ZrNiCu4 (space group F-43m), V substituting for Zr, 12.5% V / r2SCAN meta-GGA / mean density of states in a window of roughly ±0.4 eV centred on EF: 0.487 states/eV per atom
MgRh3In2 (space group P-3m1, No. 164), Pb dopant on an In site, 1 in 12 / HSE06 hybrid DFT / mean density of states in a window of roughly ±0.4 eV centred on EF: 0.205 states/eV per atom
PtCu5 (space group Cm, No. 8), neutral Cu-on-Pt antisite defect, 36-atom cell / optB88-vdW / mean density of states in a window of roughly ±0.4 eV centred on EF: 0.344 states/eV per atom
Nb3Mo5 (space group Im-3m, No. 229), neutral Nb-site vacancy, 32-atom cell / HISS / mean density of states in a window of roughly ±0.4 eV centred on EF: 0.562 states/eV per atom
HfTa2Pt2S10 (space group P-1, No. 2), neutral interstitial Hf, 30-atom cell / BEEF-vdW / mean density of states in a window of roughly ±0.4 eV centred on EF: 0.297 states/eV per atom
TiCl3 (space group C2/c, No. 15) / DFT-LDA / mean density of states in a window of roughly ±0.4 eV centred on EF: 0.625 states/eV per atom / largest atomic spin magnetic moment: 0.842 μB
W3MoO8 (space group Cm, No. 8), neutral W-site vacancy (site 3 of 3), 36-atom cell / DFT (PBEsol) / mean density of states in a window of roughly ±0.4 eV centred on EF: 0.181 states/eV per atom
Ag4Al3 (space group P1, No. 1) / r²SCAN+SOC / mean density of states in a window of roughly ±0.4 eV centred on EF: 0.289 states/eV per atom